Simulation summary

With HSE06, we obtain for free-standing 2H-MoS₂ monolayer with an adsorbed Ag atom a q at E_F = E_VBM + E_g/2 of 1 e, a highest accessible stable charge state q of 1 e and a lowest stable charge state of 0.00 e.